First-principles data

We ran transition-state theory on ωB97M-V//r²SCAN+rVV10 on tricarbonyl(cycloheptatriene)molybdenum adsorbed on methylated amorphous SiO<sub>2</sub> as a model for SiOCH, with 2.8 Si–CH<sub>3</sub> nm⁻² and 1.4 OH nm⁻² (cell footprint 1.45 nm², gas pressure set to 10 Pa) (remark: not checked against measurements; one patch of a glass that a learned potential made; the slab may have a lower form) and found that its log10 of the equilibrium fractional coverage by the intact molecule, ignoring reactions (250 °C) is -7.3.